Al$_{2}$SiSe in #33 by HSE06 => volume 23.4 Å³/atom
Ca$_{2}$CdO$_{3}$ (010) surface in #63 by r2SCAN => surface energy 0.83 J/m2
ScIn2(BO3)3 in P-3c1, neutral O vacancy by HSE06 => change of the net moment by a vacancy 0.00 μB
alpha-ThSi2-type lanthanum disilicide (103) surface by r2SCAN => work function 4.03 eV
V$_{3}$B$_{7}$ in #166, treated as non-magnetic by r2SCAN => volume 7.8 Å³/atom
Al3S4Cl in C2, Be on Al's site by r²SCAN, against HSE06's band edges => defect's donor level, below the conduction-band bottom 2.78 eV
Sr$_{16}$PbBi$_{7}$PtSc$_{7}$O$_{48}$ (001) surface in #2 by r2SCAN (remark: may be polar) => surface energy 1.14 J/m2
Os$_{2}$Ga$_{5}$Si in #7 by r2SCAN => density 9.02 g/cm³, energy above competing phases 93 meV/atom, cohesive energy 4.61 eV/atom, states at Fermi level 0.37 per eV per atom
Y2Co3Al9 in Cmcm, (010) surface, no spin by r2SCAN => work function 3.35 eV
BeAl$_{2}$SnP$_{4}$ in #82, interstitial hydrogen atom by r²SCAN+rVV10 => volume that one added H atom takes up 9.1 Å³, change of the cell's net moment with one H atom added 0.00 μB
Zn2Ge3As2Te in P-4m2 by HSE06 => theoretical least direct gap 0.23 eV
Pd$_{13}$Be$_{11}$Al$_{2}$ in #65 by r2SCAN => magnetic moment 0.00 μB/atom
BaFeNiCuGe$_{2}$ in #187 by r2SCAN => density 6.83 g/cm³, energy above competing phases 83 meV/atom, cohesive energy 4.13 eV/atom, states at Fermi level 0.43 per eV per atom
Sc$_{5}$NSe$_{5}$ (101) surface in #12 by r2SCAN (remark: on (101), N next to Sc, H to N and Sc) => barrier to splitting adsorbed NH3 in r2SCAN 0.92 eV, transition-state energy for splitting NH3 in r2SCAN -0.24 eV
Ba3InS4Cl in I4/mcm by r²SCAN+rVV10 => density 4.57 g/cm³, energy above competing phases -21 meV/atom, cohesive energy 4.68 eV/atom
CuNi$_{2}$O$_{4}$ (100) surface in #227 by r2SCAN => surface energy 0.99 J/m2
Ga$_{3}$AsS$_{3}$ in #9 by r²SCAN+rVV10 => formation energy -0.69 eV/atom
WIr$_{6}$ (0001) surface in #176 by r2SCAN => surface energy 2.60 J/m2
Ta$_{36}$SnSi$_{17}$C$_{18}$ in #187 by r2SCAN => volume 13.8 Å³/atom
ZrPtPb in F-43m by r²SCAN+rVV10 => theoretical band gap 0.94 eV
Ge$_{2}$NbOF$_{7}$ (10-1) surface in #4 by r²SCAN+rVV10 => surface energy 0.15 J/m2
Th$_{2}$CdZnAs$_{2}$N$_{2}$ in #10 by HSE06 => theoretical band gap 1.25 eV
ScSbO$_{3}$ in #148 by DD-r²SCANH with spin-orbit coupling => theoretical band gap 5.14 eV
AgMgInSe$_{3}$ in #8 by HSE06 => theoretical least direct gap 1.25 eV
CaUZr22O24N16 in Pm by r²SCANh => theoretical band gap 2.64 eV
garnet-type Ca$_{3}$Lu$_{2}$Ge$_{3}$O$_{12}$ (211) surface by r2SCAN (remark: may be polar) => surface energy 1.87 J/m2
Mg$_{2}$NiF$_{6}$ in #136 by r2SCAN => largest atomic moment 1.73 μB, magnetisation 0.00 T, lead of parallel spins over the best other order -1 meV per magnetic atom
Ba$_{3}$Ir$_{2}$Ga$_{3}$ in #63 by r2SCAN => bulk modulus 42 GPa
ZnBeSnSiN$_{4}$ in #7 by HSE06 => theoretical least direct gap 3.68 eV, theoretical band gap with spin-orbit coupling 3.61 eV
MoOsB4 in Pmmn by r2SCAN => magnetic moment 0.00 μB/atom
Ba$_{2}$PtAu$_{2}$ in #64 by r2SCAN => shear modulus 16 GPa, Young's modulus 43 GPa
Ag$_{2}$Cu$_{2}$TeO$_{6}$ in #12 by r2SCAN => magnetic moment 0.00 μB/atom